First-principles data

cubic Sc1 Th3 (Pm-3m, #221)
functional: DFT-r2SCAN
net magnetic moment μ: 0.00 μB per atom

orthorhombic Ge1 Li1 N2 (Pna2_1, #33)
functional: DFT-HSE06
E_form: 0.05 eV/atom